- H-terminated Si(100)-(2×1) (one H per dimer atom) after addition of 1.7 HF per nm², recoil ejection of H from the surface, kick along the outward normal to the H atom, which has 1 H-Si bond to the surface and is outermost, 1.18 nm² cell at 0 K, one trajectory after a recoil of 3.699 eV: r²SCAN molecular dynamics rise of the H (at 2.14 fs) 0.53 Å, rise of the H (at 4.97 fs) 1.05 Å, rise of the H (at 9.26 fs) 1.56 Å, rise of the H (at 15.42 fs) 2.06 Å
- initially clean Mo(110) with 3.6 H atoms added per nm², recoil ejection of H from the surface, kick along the outward normal to the H atom, which has 3 H-Mo bonds to the surface and is outermost, 0.84 nm² cell at 0 K, one trajectory after a recoil of 3.306 eV: r²SCAN molecular dynamics rise of the H (at 2.19 fs) 0.54 Å, rise of the H (at 4.71 fs) 1.07 Å, rise of the H (at 7.39 fs) 1.50 Å, rise of the H (at 11.99 fs) 2.02 Å, rise of the H (at 18.72 fs) 2.53 Å
- hydroxylated anatase TiO2(001), with 4.7 terminal OH per nm², recoil ejection of H from the surface, kick along the outward normal to the H atom, which has 1 H-O bond to the surface and is outermost, 1.28 nm² cell at 0 K, one trajectory after a recoil of 5.955 eV: r²SCAN molecular dynamics rise of the H (at 1.71 fs) 0.53 Å, rise of the H (at 4.1 fs) 1.03 Å, rise of the H (at 8.46 fs) 1.55 Å, rise of the H (at 15.19 fs) 2.03 Å